alpha-quartz O$_2$Si [P3$_2$21, no. 154], F interstitial, charge 0, spin 1/2, about C1 symmetry, nucleus: F with 1 Si at 1.62 Å, part of the defect, 3.64 Å from the atom with the most spin; PBEsol on HSE06 geometries (remark: in a test radical the isotropic part was over 25% off the all-electron value); a$_{iso}$(¹⁹F): 0.38 MHz; ¹⁹F dipolar hyperfine coupling T (A∥ = A$_{iso}$ + 2T): 27.0 MHz
m-HfO$_2$, F atom occupying an O lattice site adjacent to the H interstitial, charge +1, spin 1/2, on the O site with 3 Hf at a mean 2.08 Å, about C1 symmetry, nucleus: F with 3 Hf at 2.15 to 2.26 Å and 1 O at 2.47 Å, part of the defect, 3.9 Å from the atom with the most spin; r²SCAN on HSE06 geometries (remark: this charge is never the stable one; in a test radical the isotropic part was over 25% off the all-electron value); a$_{iso}$(¹⁹F): -0.02 MHz; ¹⁹F dipolar hyperfine coupling T (A∥ = A$_{iso}$ + 2T): 0.74 MHz